First-principles data

We ran PBEsol on a neutral scandium-on-rhodium antisite defect (14-fold site) in rhombohedral intermetallic Sc3Rh4Cu (R-3m, no. 166) (32-site supercell) and found that its density of states within about 0.4 eV of the Fermi energy is 0.431 states/eV per atom.
When tetragonal intermetallic Ta2MoPd (P4/mmm, no. 123) is calculated with MS0, the density of states within about 0.4 eV of the Fermi energy is 0.778 states/eV per atom.
When In substituting for Sn in WSnS2Se2 (P-6m2) (1 in 4) is calculated with HISS, the density of states within about 0.4 eV of the Fermi energy is 0.145 states/eV per atom.
We ran r2SCAN+D3(BJ) on MgCu2Zn10 (P-1) and found that its density of states within about 0.4 eV of the Fermi energy is 0.297 states/eV per atom.